DFT results

Compound	Space group	System	Method	Remark	Result	expt.
orthorhombic BeSiN2	Pna21	+1.5% biaxial strain in the (001) plane	rSCAN	-	m$_e$* 0.48 m_0	-
W$_3$CrO$_{12}$	Cm, No. 8	at 20 GPa	rev-vdW-DF2	doubtful	m$_e$* 1.19 m_0	-
Nb$_3$PbO$_6$	P6$_3$22, No. 182	-	MS-B86bl	-	density of states within about 0.4 eV of the Fermi energy 0.415 states/eV per atom	-
MgHgSe2	I-42d	-	TM	-	formation energy from the elements -0.7 eV/atom	-
C$_5$H$_5$FIN	P2$_1$/m, No. 11	at 1.5 GPa	HSE06+D3	-	calculated E$_g$ (direct) 3.008 eV	-
Ba$_2$NiZn$_3$Si$_2$	P3m1, No. 156	-	r2SCAN	-	formation energy from the elements -0.3 eV/atom	-
Hf2SnS5Se	P3m1	+3% biaxial strain in the (0001) plane	r2SCAN+D3(BJ)	-	hole effective mass m$_h$* harmonically averaged over directions 0.385 m_0; direction-averaged in-plane stress σ$_{ip}$ (positive for tension) 4.541 GPa	-
CSe$_2$	P4$_2$/mnm, No. 136	+1.5% shear strain between [110] and [001]	rVV10	-	calculated bandgap energy 1.9 eV	-
CoPd$_4$Ni$_8$	C2/m, No. 12	-	PBEsol+DMFT	-	largest persistent d-electron local moment in the paramagnet 1.681 μ_B; maximum equal-time d-shell moment 1.904 μ_B	-
Sc$_2$Pd$_3$Ag	P4mm, No. 99	-1% biaxial strain in the (001) plane	HLE17	-	calculated bandgap energy 0.0 eV	-
ZrTiN$_2$	P2/m, No. 10	-	SevenNet-0 (machine-learned potential)	-	energy per atom referenced to the C2 atomic arrangement 19.51 meV/atom	-
CrSi$_2$	Fddd, No. 70	+3.38% shear strain between [010] and [100]	TASK	-	calculated E$_g$ (direct) 0.715 eV	unstrained CrSi2 (P6222): smallest direct gap 0.67 eV (optical absorption)
ZrSO	Pnma, No. 62	-	rVV10	-	lowest zone-center optical phonon frequency (negative if imaginary) 69.24 cm⁻¹	-
Au2In5	C2/m	-	PBEsol	-	atomic volume 23 Å3/atom	-
C15 ZrCr$_2$	-	-	LDA	-	lowest zone-center optical phonon frequency (negative if imaginary) 189.5 cm⁻¹	-
CsAuMnTe$_2$	Cmme, No. 67	spins up-up-down	HSE06	-	largest atomic spin magnetic moment 4.427 μ_B	-